DFT results

r²SCAN+rVV10 gives the (11-20) face of In2Mg3Se6 (R3) (Se (out of MgSe) termination above Mg2Se (out of Mg2Se2) and In2Se3, from the bulk band edges) an IP of 5.99 eV.

HSE predicts that the (021) face of MnSmCsSe3 (Cmcm) (a half layer of Sm termination above Se, from the bulk band edges) (remark: 4f levels left out) has an IP of 4.54 eV.

HSE predicts that the (001) face of Lu2BaO4 (Pnma) (O termination above BaO, from the bulk band edges) has an IP of 5.64 eV.

HSE predicts that the (001) face of silver thioarsenate (I-42m) (a half layer of Ag termination above 2 S, from the bulk band edges) has an IP of 5.84 eV.